First-principles data

## LaScWO6 in P312, on the lattice of LaAlWO6
DD-RSH-CAM results
computed band gap: 5.81 eV

## carbon diselenide in P4₂/mnm, No. 136
MACE-MPA-0+D3(BJ) (machine-learned potential) results
mean atomic volume: 29.3 Å3/atom

## W2CrSe4Te2 in P3m1, -0.75% biaxial strain in the (0001) plane
GW (G0W0@PBE) results
computed band gap: 0.77 eV

## TaCo4Cu in F-43m
PET-OMat-S (machine-learned potential) results
formation energy from the elements: -0.08 eV per atom

## CH3GeNO in Pnma
rVV10 results
mean atomic volume: 12.5 Å3/atom

## SrTiV2O8 in P-3m1, started as P-3
HSE06 results
computed band gap: 3.81 eV

## Np in P4/nmm
r2SCAN+SOC results
N(E) within ~0.2 eV of EF: 2.173 states/eV per atom

## Ba2 Ge1 Hf1 O6 in P4/mmm, No. 123, +2% uniaxial deformation along [100]
PBEsol results
mean atomic volume: 13.3 Å3/atom

## Mg3La3CoPd2 in P-62m
r2SCAN results
density: 6.017 g/cm^3
average nearest-neighbour interatomic distance: 2.911 Å
cell parameter a: 7.615 Å
c-axis length: 4.185 Å
mean bond length between the Co site and its 9 nearest neighbours: 2.848 Å

## Au4 Cd3 Sc2 in P-3m1, No. 164
LAK results
computed band gap: 0.00 eV

## AuCu3-type YSn3 in Pm-3m
PBEsol+SOC results
N(E) within ~0.2 eV of EF: 0.552 states/eV per atom

## cubic cadmium sulfide in F-43m, No. 216
GW (G0W0@PBE) results
computed minimum direct band gap: 1.982 eV
experiment: band gap = 2.42 eV (sphalerite, 298 K)

## C6H9N3S2 in P21, at 1.5 GPa
GW (G0W0@r2SCAN) results
computed band gap: 3.67 eV

## Ga4 In2 S3 Te3 in Cm, No. 8
N12 results
remark: doubtful
mh* (harmonic average over directions): 0.502 m₀

## ordered AgGaS₁.₅Te₀.₂₅Se₀.₂₅ in P1, No. 1
MS0 results
CBM effective mass: 0.15 m₀

## Al1 Mn2 in I4/mmm, No. 139, (110) plane strained biaxially by -0.5%
MACE-MPA-0 (machine-learned potential) results
mean atomic volume: 11.6 Å3/atom